{"formula": "single interstitial Sn atom in a-Ta₂O₅", "case": "q = +4, average of the lowest-energy sites of the cells", "xc": "r2SCAN", "remark": "this method missed its lab check; a learned potential made the glass", "d_min(Sn–X), X = any neighbouring atom [Å]": 2.00}
{"formula": "monoclinic HfO2", "sg": "P21/c", "case": "N on O's site next to Y on Hf's site, charge +3, spin 1/2, on the O site with 3 Hf at a mean 2.08 Å, about C1 symmetry, nucleus: Hf with 7 O at 2.03 to 2.31 Å, 3.08 Å from the atom with the most spin", "xc": "DD-PBE0 on HSE06 geometries", "remark": "the isotropic part lacks core polarization", "¹⁷⁷Hf Fermi contact hyperfine interaction [MHz]": 21.6, "dipolar ¹⁷⁷Hf hyperfine coupling constant T (A∥ = a_iso + 2T) [MHz]": 2.00}